DFT results

crystal & system & functional & remark & work function [eV] \\
\hline
FeI2 & sheet, -2.4% biaxial strain in its plane & PW91 & - & 4.90 \\
GeSb$_{2}$S$_{4}$ & 2D slab, at the lattice parameters of GeSb$_{2}$Se$_{4}$ & DFT-LDA & doubtful & 5.51 \\
In2Te3 & sheet, +2% biaxial strain in its plane & DFT (PBEsol) & - & 5.49 \\
ReSnS$_{4}$ & 2D slab & DFT (PBEsol) & - & 5.48 \\